DFT results

## single-layer SnS sheet with the SnS-type lattice, at +2% biaxial strain, uniform polarization reversal at fixed lattice, at the transition state
r2SCAN+rVV10 results
remark: not checked against measurements
d_min(Sn–S) for Sn with CN = 5: 2.54 Å
max d(Sn-S) for CN(Sn) = 5: 3.34 Å